First-principles data

1. H_i defect in amorphous In-Ga-Zn oxide, cation ratio In:Ga:Zn = 2:3:1, sample #5, 174 atoms: r²SCAN (remark: a learned potential made the glass; not checked against measurements; the RPA puts such levels lower in energy) thermodynamic transition level (+1/-1) below E<sub>C</sub> (most favorable site per charge state, only hydride configurations at q = -1) -1.06 eV, depth of the thermodynamic transition level ε(+1/-1) below the CBM, using the most stable site for each charge -0.97 eV
2. 4-cation-layer free-standing (0001) slab of hexagonal wurtzite GaN (P63mc), (2×2) surface cell of 35 Å², F⁻ added to the positive face and H⁺ to the negative face, 3 of each: r2SCAN+rVV10 (remark: not checked against measurements) relative change in interlayer spacing from the bulk value for cation layers 1 and 2 (layer 1 at the positive face of the polarisation) -0.1 %, relative change in interlayer spacing from the bulk value for cation layers 2 and 3 (layer 1 at the positive face of the polarisation) 0.0 %, relative change in interlayer spacing from the bulk value for cation layers 3 and 4 (layer 1 at the positive face of the polarisation) 0.2 %
3. In-Zn-O in the amorphous phase (In:Zn at. ratio 1:3), O atom (bonded to 2 In and 2 Zn; to 3 In and 2 Zn without the defect; 2.83 Å from the defect) at an O vacancy holding one H (charge +1; as H on metal; the missing O was bonded to 1 In and 3 Zn; nearest metals Zn at 2.0 Å, Zn at 2.0 Å, In at 2.4 Å, Zn at 2.4 Å and Zn at 3.2 Å): r²SCAN (remark: not checked against measurements; a learned potential made the glass; without the cell's charged background, about 0.2 eV higher per unit of positive charge; with the core hole its sign may differ) initial-state O 1s core-level shift (CLS) from the mean O binding energy in the defect-free film 0.41 eV, O 1s BE shift (initial state only, same atom, defective minus pristine) 0.26 eV
4. amorphous In-Ga-Zn oxide (In:Ga:Zn = 3:1:2), O atom (bonded to 2 In and 1 Zn at 1.95 to 2.06 Å), defect-free, quenched sample 7: HSE06 on r2SCAN geometries (remark: such values missed their lab check; a learned potential made the glass) ¹⁷O quadrupolar coupling constant C_Q 5.14 MHz
5. (110)-oriented CoAl with Al(N(CH<sub>3</sub>)<sub>2</sub>)3Cl adsorbed on its Al/Co-terminated surface: rev-vdW-DF2 net charge of the adsorbed species by Bader analysis -0.69 e, work function change upon adsorption at one adsorbate per 1.6 nm² -0.39 eV, highest harmonic wavenumber of the adsorbate 3081 cm^-1
6. amorphous indium gallium zinc oxide with an atomic ratio of In:Ga:Zn = 1:4:1, O atom (bonded to 2 Ga and 1 Zn; 3.32 Å from the defect) at interstitial H (charge +1; as a hydroxyl; nearest metals Ga at 2.5 Å, Zn at 2.5 Å, In at 3.0 Å, Ga at 3.4 Å and In at 3.4 Å): HSE06 on r2SCAN geometries (remark: such values missed their lab check; a learned potential made the glass) ¹⁷O quadrupolar coupling constant C_Q 6.67 MHz
7. Ir in Fm-3m, free-standing 1.11 nm thick (111) film, 5 atomic layers thick, top surface covered by an ordered oxygen overlayer at 7.8 atoms nm⁻²: r²SCAN O height above the topmost atom of the film 1.23 Å, smallest O adatom–Ir nearest-neighbour separation 2.02 Å
8. amorphous SiO<sub>2</sub> surface model (OH coverage = 4.1 nm⁻²), band of the rock of CH3 bonded to N (the lower in wavenumber of 2 such; 4 modes per cell) at the reacting site after the step O-H* + Hf(NEtMe)4 → O-Hf(NEtMe)3* + HNEtMe, 1.5 nm² surface cell: r2SCAN+rVV10 (remark: one small patch, and a learned potential made the glass; the product may have lower forms) contribution of the assigned motion to the band 52 %
9. O3 adsorbed on bare W(110), coverage 0.88 per nm², reacted: split into 3 × O (on W), 2 O-O bonds opened: rev-vdW-DF2 (remark: the same calculation in r2SCAN+rVV10 missed its lab check) E<sub>ads</sub> for reactive adsorption from the gas phase (negative if exothermic) -14.26 eV
10. zinc-blende InP in F-43m, Co interstitial: DD-RSH-CAM (remark: a lower state may be missing; less sure for a partly filled d or f shell; this method missed its lab check) (2+/+) double donor level above the valence band 1.21 eV, (2+/+) double donor level below the conduction band 0.24 eV
11. bare (0001) surface of α-Al<sub>2</sub>O<sub>3</sub>, etch step *Al + *OH + HF(g) → *Al-F + H2O(g) (HF turning OH into H2O; once the site has reacted with 1 HF), 1.37 nm² supercell: r2SCAN+rVV10 (remark: not checked against measurements; a barrierless path may exist; a higher saddle may lie on the way; a lower path may exist; a surface atom is also pulled from its site; the saddle covers only a later part of the step; the saddle covers only part of the step) reverse reaction barrier with the products still adsorbed 0.79 eV
12. H<sub>2</sub>SO<sub>4</sub>-mediated Si–O bond scission in the SiO<sub>2</sub> model cluster SiF<sub>3</sub>-OSiH<sub>3</sub> in water, extra explicit H2O: 3, etchant: 1 mol/L, preassociated, mechanism: associative, path: alternative to lowest found: PBE0-D3(BJ)/SMD//B3LYP-D4 (remark: this method missed its lab check) ΔG‡(25 °C, largest rise from reactants or any earlier minimum) 76.4 kJ mol⁻¹
13. gaseous TaF4(OH), name: tetrafluoro(hydroxo)tantalum: binary-encounter-Bethe (BEB) theory on Hartree-Fock orbitals with an ωB97M-V threshold (remark: not checked against measurements; Hartree-Fock's electronic state may differ from DFT's) 200 eV total electron ionisation (EI) cross-section 7.85 Å², 500 eV total electron ionisation (EI) cross-section 5.27 Å², 1000 eV total electron ionisation (EI) cross-section 3.38 Å²
14. In-Zn-O in the amorphous phase (In:Zn at. ratio 1:1), O atom (bonded to 1 In and 3 Zn; 3.57 Å from the defect) at interstitial H (charge +1; as a hydroxyl; nearest metals Zn at 2.4 Å, In at 2.5 Å, Zn at 2.6 Å, In at 2.6 Å and In at 2.7 Å): r²SCAN (remark: such values missed their lab check; a learned potential made the glass) ¹⁷O quadrupolar coupling constant C_Q 3.12 MHz, quadrupolar asymmetry 0.83
15. surface decomposition of HCHO* to CH<sub>2</sub>* + O* on the Al termination of θ-CuAl<sub>2</sub>(001): harmonic transition-state theory on rev-vdW-DF2 (remark: this method missed its lab check on barriers) log10 of the forward rate coefficient in s⁻¹ at 200 °C 7.3, log10 of the forward rate coefficient in s⁻¹ at 300 °C 8.4, log10 of the forward rate coefficient in s⁻¹ at 400 °C 9.3, 300 °C reverse rate constant per site at unit coverages, log10(k/s⁻¹) -6.9, log10 of the reactive sticking coefficient at 300 °C 0.0
16. crystalline ZnO in P63mc, etch reaction ZnO(s) + 2 HCl(g) + PEt3(g) → ZnCl2(PEt3)(g) + H2O(g): r2SCAN+rVV10 overall energy of reaction per atom etched -1.17 eV
17. Si(111) with every top Si atom bearing a single H, etch step (*Si)3SiH + HF(g) + H2O(g) → (*Si)3SiF + H2(g) + H2O(g) (HF replacing H, with H2O as the proton's relay), 1.15 nm² supercell: ωB97M-V//r2SCAN+rVV10 with a CCSD(T) cluster correction (remark: not checked against measurements) co-adsorption energy of both molecules before reaction (negative if bound) -0.59 eV, energy of the separated products relative to the separated reactants -0.91 eV, reaction energy with products still adsorbed, relative to the separated reactants -1.18 eV, co-desorption energy of the two gaseous products 0.27 eV
18. CH<sub>2</sub>CH* → CH<sub>2</sub>* + CH* on Al/Ir-terminated IrAl(110): optB88-vdW//rev-vdW-DF2 (remark: not checked against measurements) reaction energy for separately adsorbed reactants and products 0.82 eV
19. Si0.5Ge0.5(100), with OH on each dimer's Si and H on its Ge, on alternate sides of the row, reaction Ge-H* + SiMe3(NMe2) → Ge-SiMe3* + HNMe2 (SiMe3(NMe2) = (dimethylamino)trimethylsilane), surface cell area 1.22 nm²: optB88-vdW//r2SCAN+rVV10 (remark: r2SCAN+rVV10 missed its lab check on barriers; one random arrangement of the alloy) activation energy from the adsorbed state 1.19 eV, apparent activation energy relative to the separated reactants 0.20 eV
20. zinc-blende CdS in F-43m, Ni at the Cd position: HSE06 nearest-neighbor Ni-S distance (charge state 0) 2.36 Å, Ni off-site displacement, q = 0 0.08 Å
21. gas-phase reaction YCl2(NH2) → YCl2 + NH2: PBE0-D3(BJ) (remark: not checked against measurements) BDE at 298 K 411.9 kJ mol⁻¹, reaction entropy at 298 K and 1 bar 151 J/(mol K)
22. the reaction CH3CHC* → CH2CHC* + H* on Si-terminated C49-TiSi2(021) (axes a < c < b): optB88-vdW//rev-vdW-DF2 (remark: the same calculation in rev-vdW-DF2 missed its lab check) barrier height from the adsorbed reactant to the transition state 0.94 eV
23. single Cr atom on defective monolayer h-BN (free-standing, single B vacancy), where the adatom comes to rest: r2SCAN+rVV10 (remark: this method missed its lab check) normal distance to the central plane of the 2D layer 1.11 Å
24. Cu(111) (clean surface), C atom (in C4FeO4; bonded to O and Fe; one of 2 alike) of reacted Fe(CO)5 (split into C4FeO4 (on Cu) and CO (on Cu)), surface coverage 1.14 nm⁻²: RPBE ΔSCF on r2SCAN+rVV10 geometries (remark: not checked against measurements; other products may be lower) core-level C 1s binding-energy shift (relative to C bonded to O and Fe in gaseous Fe(CO)5, the mean over its unlike such atoms, after adding the adsorbate-free surface's work function) -3.13 eV